First-principles data

According to vdW-DF, MoWO6 in P4mm (-3% biaxial strain in the (001) plane) has a strain energy E_s of 20.28 meV atom⁻¹ and an average in-plane stress (tensile positive) of -6.753 GPa.
According to SevenNet-0 (machine-learned potential), PdSn3 in Cmce (+0.5% biaxial strain in the (001) plane) has a strain energy E_s of 0.160 meV atom⁻¹ and an average in-plane stress (tensile positive) of 0.224 GPa.
According to MACE-MPA-0 (machine-learned potential), Fe in Fm-3m (+2.4% shear strain between [001] and [110]) has a strain energy E_s of 2.220 meV atom⁻¹ and a τ of 2.868 GPa.
According to MACE-MPA-0 (machine-learned potential), Lu3PdNi2 in P4/mmm (-1% biaxial strain in the (100) plane) has a strain energy E_s of 1.946 meV atom⁻¹ and an average in-plane stress (tensile positive) of -1.647 GPa.